Calculations on the initial uptake of Mo(CO)6 with no inhibitor on bare Mo(110) versus α-cristobalite SiO2(101) with 4.9 OCH3 per nm² (precursor pressure of 10 Pa) with transition-state theory on rev-vdW-DF2//r2SCAN+rVV10 (no better than guessing on published processes) (remark: this method missed its lab check on sticking probabilities; first steps on ideal surfaces, not a film's selectivity; this approach missed its lab check on selectivity; uptake on Mo(110) may be too high; uptake on methoxylated cristobalite may be too low) yield a log10 of the uptake rate on Mo(110) over that on methoxylated cristobalite (150 °C) of 17.8, a log10 of the uptake rate on Mo(110) over that on methoxylated cristobalite (250 °C) of 15.2 and a log10 of the uptake rate on Mo(110) over that on methoxylated cristobalite (350 °C) of 13.4.